Calculations on aqueous [NbOCl(OH)2(H2O)2] (distorted octahedral, singlet) with ωB97M-V/SMD//B3LYP-D4 with no outer waters yield a Nb–Cl Wiberg BO of 0.59, a Wiberg bond index (WBI) of the Nb–oxo bond of 1.88, a WBI_min(Nb–OH) of 0.83, a Nb–OH Wiberg bond order (highest value) of 0.90, a minimum niobium–water Wiberg bond index of 0.18 and a max Wiberg BO for Nb–aqua bonds of 0.28.

Calculations on [NbCl$_{6}$]− in water (singlet state, octahedral geometry) with ωB97M-V/SMD//B3LYP-D4 with no outer waters yield a Nb–Cl Wiberg BO of 0.83.